Simulation summary

Compound & Theory & Remark & Result \\
\hline
CH2N(CH2)CHCH adsorbed on Ni-terminated δ-Ni2Si(100) (axes b < a < c) & rev-vdW-DF2 & - & shortest C-Si distance (adsorbate C, surface Si) 1.89 angstrom; shortest C-Ni distance (adsorbate C, surface Ni) 1.99 angstrom; C–C bond length in the adsorbate 1.41 angstrom; max. C-N bond length (adsorbate) 1.45 angstrom \\
cyclic CH2CH2CH2CH2CH adsorbed on the Si-terminated TiSi(210) surface (lattice parameters b < c < a) & rev-vdW-DF2 & - & shortest C-Si distance (adsorbate C, surface Si) 2.00 angstrom; shortest C-Ti distance (adsorbate C, surface Ti) 2.61 angstrom; shortest H-Ti distance (adsorbate H, surface Ti) 2.06 angstrom; length of the longest C-C bond within the adsorbed species 1.55 angstrom \\
adsorbed CHCHCHCC on Si-terminated CoSi2(111) & rev-vdW-DF2 & - & shortest C-Si distance (adsorbate C, surface Si) 1.80 angstrom; shortest C-Co distance (adsorbate C, surface Co) 1.94 angstrom; length of the longest C-C bond within the adsorbed species 1.46 angstrom; max. C-H bond length (adsorbate) 1.10 angstrom \\
CH3CCH3 on Si-terminated C54-TiSi2(111) & rev-vdW-DF2 & - & shortest C-Si distance (adsorbate C, surface Si) 1.86 angstrom; shortest C-Ti distance (adsorbate C, surface Ti) 2.30 angstrom; max. C-H bond length (adsorbate) 1.11 angstrom; C–C bond length in the adsorbate 1.53 angstrom \\
CH2NC adsorbed on the (010) surface of ScSi with mixed Sc/Si termination (lattice parameters c < a < b) & rev-vdW-DF2 & - & shortest C-Si distance (adsorbate C, surface Si) 1.88 angstrom; shortest C-Sc distance (adsorbate C, surface Sc) 2.39 angstrom; shortest N-Sc distance (adsorbate N, surface Sc) 2.23 angstrom; max. C-N bond length (adsorbate) 1.41 angstrom; max. C-H bond length (adsorbate) 1.10 angstrom \\
CCCCC(ads) on IrSi(011) (b < a < c setting) with outermost Si layer & rev-vdW-DF2 & - & shortest C-Si distance (adsorbate C, surface Si) 1.82 angstrom; shortest C-Ir distance (adsorbate C, surface Ir) 2.27 angstrom; length of the longest C-C bond within the adsorbed species 1.38 angstrom \\
CHNH(ads) on PtSi(011) (b < a < c setting) with outermost Si layer & rev-vdW-DF2 & - & shortest C-Si distance (adsorbate C, surface Si) 1.93 angstrom; shortest C-Pt distance (adsorbate C, surface Pt) 2.31 angstrom; shortest N-Si distance (adsorbate N, surface Si) 1.76 angstrom; internal C-H bond length of the adsorbate 1.10 angstrom; internal C-N bond length of the adsorbate 1.41 angstrom; internal N-H bond length of the adsorbate 1.02 angstrom \\
C2H4 adsorbed on Si-terminated ZrSi2(021) (axes c < a < b) & rev-vdW-DF2 & - & shortest C-Si distance (adsorbate C, surface Si) 1.99 angstrom; max. C-H bond length (adsorbate) 1.12 angstrom; C–C bond length in the adsorbate 1.57 angstrom \\
EtCp adsorbed on Ni/Si-terminated NiSi(010) (axes b < a < c) & rev-vdW-DF2 & - & shortest C-Si distance (adsorbate C, surface Si) 1.91 angstrom; shortest C-Ni distance (adsorbate C, surface Ni) 2.12 angstrom; length of the longest C-C bond within the adsorbed species 1.57 angstrom \\
CH3N(CH3)CH2CHN(CH2)CH3 adsorbed on Si-terminated NiSi2(111) & rev-vdW-DF2 & - & shortest C-Si distance (adsorbate C, surface Si) 1.96 angstrom; internal C-N bond length of the adsorbate 1.46 angstrom; C–C bond length in the adsorbate 1.53 angstrom \\
CH3NHCHCH adsorbate on the Co/Si-terminated CoSi(100) facet & rev-vdW-DF2 & - & shortest C-Si distance (adsorbate C, surface Si) 1.87 angstrom; shortest C-Co distance (adsorbate C, surface Co) 2.10 angstrom; C–C bond length in the adsorbate 1.40 angstrom; max. C-N bond length (adsorbate) 1.45 angstrom \\
CH2NH2* on the Si-terminated RhSi(011) surface (MnP structure type, axes b < a < c) & rev-vdW-DF2 & - & shortest C-Si distance (adsorbate C, surface Si) 1.93 angstrom; shortest N-Rh distance (adsorbate N, surface Rh) 2.29 angstrom; internal C-H bond length of the adsorbate 1.10 angstrom; internal C-N bond length of the adsorbate 1.49 angstrom; internal N-H bond length of the adsorbate 1.02 angstrom \\
CH2NH adsorbate on the Si/Ti-terminated Ti5Si3(0001) facet & rev-vdW-DF2 & the program warned about an electronic state & shortest C-Si distance (adsorbate C, surface Si) 2.08 angstrom; shortest C-Ti distance (adsorbate C, surface Ti) 2.18 angstrom; shortest H-Ti distance (adsorbate H, surface Ti) 2.05 angstrom; shortest N-Ti distance (adsorbate N, surface Ti) 2.09 angstrom; max. C-H bond length (adsorbate) 1.16 angstrom; internal C-N bond length of the adsorbate 1.46 angstrom \\
CH3CCH/RuSi(110) (CsCl-type, Ru/Si-terminated) & rev-vdW-DF2 & - & shortest C-Si distance (adsorbate C, surface Si) 1.89 angstrom; shortest C-Ru distance (adsorbate C, surface Ru) 2.07 angstrom; internal C-H bond length of the adsorbate 1.10 angstrom; length of the longest C-C bond within the adsorbed species 1.50 angstrom \\
cyclo-[CH(SiI3)CHCHCHCH] on Si-terminated TaSi2(10-12) & rev-vdW-DF2 & - & shortest C-Si distance (adsorbate C, surface Si) 1.93 angstrom; shortest C-Ta distance (adsorbate C, surface Ta) 2.55 angstrom; max. I-Si bond length (adsorbate) 2.47 angstrom; internal Si-C bond length of the adsorbate 1.88 angstrom; length of the longest C-C bond within the adsorbed species 1.56 angstrom \\
SiC adsorbed on Si-terminated tetragonal WSi2(112) & rev-vdW-DF2 & the surface itself rearranges & shortest C-Si distance (adsorbate C, surface Si) 1.83 angstrom; shortest C-W distance (adsorbate C, surface W) 2.29 angstrom; minimum Si(ads)-Si(surf) bond distance 2.44 angstrom; shortest Si-W distance (adsorbate Si, surface W) 2.74 angstrom; internal C-Si bond length of the adsorbate 1.90 angstrom \\